Task: estimate the r2SCAN meta-GGA result for YCu3Ni4O12 (No. 204).
Answer: maximum local moment m_max 0.90 μ_B, spontaneous magnetization 0.25 T, absolute DOS spin polarization at EF 100 % and energy change from FM to the most stable non-FM ordering 61 meV per magnetic atom

Q: What does r2SCAN meta-GGA give for HfSi2O6 (No. 15)?
A: The ρ_calc is 4.82 g/cm^3, the decomposition energy (negative if stable) is 53 meV per atom and the E_coh is 6.89 eV/atom.